When tetragonal Pd3Ga (P4/mbm, No. 127) is calculated with r2SCAN meta-GGA, the ε_2 at 0.5 eV excluding the intraband (Drude) term is 34, the ε_2 at 0.75 eV excluding the intraband (Drude) term is 37, the ε_2 at 1 eV excluding the intraband (Drude) term is 42, the ε_2 at 1.25 eV excluding the intraband (Drude) term is 39, the ε_2 at 1.5 eV excluding the intraband (Drude) term is 31 and the ε_2 at 2 eV excluding the intraband (Drude) term is 19.